- H interstitial in amorphous In-W-O (In:W = 5:1), simulation cell of 165 atoms, sample ID 1, Fermi level at the conduction band bottom, energies vs. ½H$_{2}$: DD-PBE0 (remark: a learned potential made the glass; the activation energy is too high, to judge by measurements on In-Ga-Zn oxides) E$_{f}$ + E$_{m}$ (lowest formation energy, long-range migration barrier), q = +1 0.74 eV
- interstitial hydrogen in amorphous indium gallium zinc oxide (In:Ga:Zn = 1:2:1), simulation cell of 171 atoms, sample ID 3, Fermi level at the conduction band bottom, energies vs. ½H$_{2}$: r2SCAN meta-GGA (remark: a learned potential made the glass; the activation energy is too high, to judge by measurements) E$_{f}$ + E$_{m}$ (lowest formation energy, long-range migration barrier), q = +1 0.27 eV
- interstitial H in amorphous In-Sn-Zn oxide (In:Sn:Zn = 1:1:1), mean over samples, Fermi level at the conduction band minimum, against ½H2: HSE06 hybrid DFT (remark: a learned potential made the glass; the activation energy is too high, to judge by measurements on In-Ga-Zn oxides) E$_{f}$ + E$_{m}$ (lowest formation energy, long-range migration barrier), q = +1 -0.07 eV
- interstitial hydrogen in amorphous indium aluminum zinc oxide (In:Al:Zn = 3:1:2), simulation cell of 154 atoms, sample ID 6, Fermi level at the conduction band bottom, energies vs. ½H$_{2}$: HSE06 hybrid DFT (remark: a learned potential made the glass; the activation energy is too high, to judge by measurements on In-Ga-Zn oxides) E$_{f}$ + E$_{m}$ (lowest formation energy, long-range migration barrier), q = +1 0.16 eV
- interstitial hydrogen in amorphous indium gallium zinc oxide (In:Ga:Zn = 2:3:1), simulation cell of 174 atoms, sample ID 1, Fermi level at the conduction band bottom, energies vs. ½H$_{2}$: HSE06 (relaxed in HSE06) (remark: a learned potential made the glass; the activation energy is too high, to judge by measurements) E$_{f}$ + E$_{m}$ (lowest formation energy, long-range migration barrier), q = +1 0.49 eV
- H interstitial in amorphous In-Zn-O (In:Zn = 5:1), simulation cell of 174 atoms, sample ID 7, Fermi level at the conduction band bottom, energies vs. ½H$_{2}$: HSE06 (relaxed in HSE06) (remark: a learned potential made the glass; the activation energy is too high, to judge by measurements) E$_{f}$ + E$_{m}$ (lowest formation energy, long-range migration barrier), q = +1 -0.34 eV
- interstitial hydrogen in amorphous indium gallium tin oxide (In:Ga:Sn = 4:1:1), mean over samples, E$_{F}$ = E$_{CBM}$, vs. ½H$_{2}$: r2SCAN meta-GGA (remark: a learned potential made the glass; the activation energy is too high, to judge by measurements on In-Ga-Zn oxides) E$_{f}$ + E$_{m}$ (lowest formation energy, long-range migration barrier), q = +1 -0.29 eV